Computed values

[B3LYP-D4/C-PCM with 12 explicit outer waters] aqueous [Pd(NH3)2(OH)(H2O)]⁺, square planar, singlet: average Pd–N distance for coordinated ammonia = 2.042 Å, mean Pd–O(hydroxo) distance = 2.024 Å, Pd–water bond distance (avg.) = 2.090 Å, number of H-bonds donated to outer-shell waters = 8, nHB accepted from outer-shell waters = 3